DFT results

Q: What does DFT (PBEsol) give for a Sb_Si center (site 3 of 3) in SnSi3Ge4 (C2) (1 of 12 replaced)?
A: The unit-cell parameter a is 8.168 Å, the b is 22.61 Å, the c lattice constant is 5.750 Å, the mean distance between the dopant and its 4 nearest neighbours is 2.639 Å and the ΔV/V (per-atom volumes) is 2.407 %.

Experimentally, SiO2 (P41212) has a = 4.969, c = 6.925 Å (α-cristobalite).
Q: What does DFT (PBE) give for low cristobalite (SiO2)?
A: The unit-cell parameter a is 5.091 Å and the c lattice constant is 7.110 Å.